DFT results

| Crystal | Symmetry | Theory | Formation enthalpy [eV atom⁻¹] |
|---|---|---|---|
| Sn3S5Se | P3m1 | r2SCAN+D3(BJ) | -0.26 |